The (001) face of Pd$_{3}$Ba$_{4}$As$_{3}$ in Amm2 was studied in DFT-r2SCAN, where its specific surface energy equals 0.31 J/m².
cation-initiated Ga$_{4}$As$_{3}$Sb on germanium strained by +1% was studied in DFT-PBEsol, where its barrier strain magnitude equals 0.715 %.